Computed values

1. cubic Y4Pd12Al (Im-3m, cubic): r²SCAN computed band gap Eg 0.0 eV
2. monoclinic Y3Pt4Ge6 (P2_1/m, monoclinic): r²SCAN shear modulus G 40.8 GPa, Young's modulus 111 GPa, Poisson ratio 0.36, mass density 9.96 g/cm³, K 130 GPa, universal anisotropy index (5G_V/GR + KV/KR − 6) 0.50
3. monoclinic Cs2TcI4Br2 (C2/m, monoclinic): r²SCAN+rVV10 absolute value of the nuclear quadrupole coupling constant of technetium 11.6 MHz, position of the highest-frequency peak in the technetium NQR spectrum 1.93 MHz, main component Vzz of the EFG tensor at I 50.4 ×10²¹ V/m², (Vxx − Vyy)/Vzz at the I site 0.10, absolute value of the nuclear quadrupole coupling constant of iodine 838 MHz, position of the highest-frequency peak in the iodine NQR spectrum 251 MHz
4. monoclinic Ca4Cu (C2/m, monoclinic): r²SCAN Ca 3d partial density of states at the Fermi level per eV per Ca atom 0.62, Cu 3d partial density of states at the Fermi level per eV per Cu atom 0.052
5. Tb-AV-22 (K3TbSi3O8(OH)2): r²SCAN shifted to the HSE06 gap a-axis refractive index at 589 nm 1.60, refractive index for 589 nm light polarised parallel to the b-axis 1.58, n (E ∥ c, λ = 589 nm) 1.59
6. orthorhombic NH4HF2 (Pmna, orthorhombic): r²SCAN+rVV10 shifted to the HSE06 gap absorption threshold for vertical transitions at α = 1 μm⁻¹ 9.47 eV, computed optical absorption onset relative to Eg 0.18 eV, absorption threshold for vertical transitions at α = 10 μm⁻¹ 10.02 eV, coefficient of direct absorption for 589 nm light 0.00 per μm, ideal solar conversion efficiency of a 0.5 micron thick PV cell without phonon-assisted absorption 0.0 %
7. LaRu2RhGa4 (R-3m): r²SCAN average interband ε₂ between 800 and 2500 nm 30
8. Mn2Ta2O7 (C2/m): r²SCAN+U shear modulus G 31.4 GPa, Young's modulus 85.6 GPa, Poisson ratio 0.36, mass density 6.15 g/cm³, K 90.4 GPa, universal anisotropy index (5G_V/GR + KV/KR − 6) 1.2
9. orthorhombic URu2Al10 (Cmcm, orthorhombic): r²SCAN E_f -0.5 eV atom⁻¹
10. BiAl(PO4)2 (C2/m): r²SCAN computed volume deformation potential of the minimum direct band gap -6.60 eV, K 101 GPa
11. cubic ordered Zr0.75Ti0.25N (Pm-3m, cubic): r²SCAN atomic volume 12 Å3/atom
12. tetragonal HfSnO4 (I4_1md, tetragonal): r²SCAN shifted to the HSE06 gap long-wavelength refractive index 1.98, electronic dielectric constant 3.91, n at 589 nm 2.01, optical birefringence (λ → ∞) 0.097, Δn(589 nm) 0.101, V-number 41
13. orthorhombic Zr3Pt3In2Al (Amm2, orthorhombic): r²SCAN atomic volume 19 Å3/atom
14. triclinic AgPdCl2F4 (P-1, triclinic): HSE largest unsigned sphere-projected magnetic moment among silver sites 0.49 μB, largest unsigned sphere-projected magnetic moment among chlorine sites 0.14 μB
15. tetragonal KBa4Sb3O (I4/mcm, tetragonal): r²SCAN+rVV10 bulk modulus divided by modulus of rigidity 1.52, longitudinal wave speed cL 3.32 km s⁻¹, transverse sound velocity 1.96 km s⁻¹, mean sound velocity vm 2.18 km s⁻¹, Debye temp. 196 K, minimum lattice contribution to the thermal conductivity 0.37 W/m-K
16. tetragonal Mg4NbPd5 (P4/mmm, tetragonal): r²SCAN Nb 4d partial density of states at the Fermi level per eV per Nb atom 1.27, Pd 4d partial density of states at the Fermi level per eV per Pd atom 0.13
17. tetragonal Pd6CuSn (P4/mmm, tetragonal), tin-119 Mössbauer spectra: r²SCAN Sn Mössbauer isomer shift with respect to CaSnO3 or SnO2 1.50 mm/s, nuclear quadrupole splitting of Sn 0.21 mm/s, main component Vzz of the EFG tensor at Sn -2.56 ×10²¹ V/m², (Vxx − Vyy)/Vzz at the Sn site 0.00
18. orthorhombic CuPtSbSe3 (P2_12_12_1, orthorhombic): r²SCAN electron effective mass for density of states calculations 0.67 m0, conduction-band effective DOS at 300 K 1.4e+19 cm^-3, energy offset of the second conduction band from the first 0.17 eV, mh 0.92 m0, hole density-of-states effective mass 2.7 m0, effective density of states at the valence band edge at 300 K 1.1e+20 cm^-3
19. Y2Zn2In (Cmmm): r²SCAN Y 4d partial density of states at the Fermi level per eV per Y atom 1.23, Zn 3d partial density of states at the Fermi level per eV per Zn atom 0.018, In 5s partial density of states at the Fermi level per eV per In atom 0.023, In 5p partial density of states at the Fermi level per eV per In atom 0.40
20. tetragonal beryllium monosulfide (BeS) (P4_2/mnm, tetragonal): r²SCAN mean Bader atomic volume of beryllium 2.0 Å3, mean Bader atomic volume of sulfur 28.2 Å3
21. TlNiS (P21/c): r²SCAN+rVV10 Tl 6s partial density of states at the Fermi level per eV per Tl atom 0.004, Tl 6p partial density of states at the Fermi level per eV per Tl atom 0.013, Ni 3d partial density of states at the Fermi level per eV per Ni atom 0.078, S 3p partial density of states at the Fermi level per eV per S atom 0.047
22. CuSn(SO4)2 (P-1): r²SCAN elastic tensor component C45 4.3 GPa, elastic tensor component C46 1.6 GPa, elastic tensor component C56 8.2 GPa
23. trigonal Cs3Ag2CaBr9 (P-3m1, trigonal): r²SCAN+rVV10 D(EF) 0.27 per eV per atom
24. orthorhombic Ni3Pt2Ga8 (Cmmm, orthorhombic): r²SCAN Ni 3d partial density of states at the Fermi level per eV per Ni atom 0.50, Pt 5d partial density of states at the Fermi level per eV per Pt atom 0.21, Ga 4s partial density of states at the Fermi level per eV per Ga atom 0.060, Ga 4p partial density of states at the Fermi level per eV per Ga atom 0.26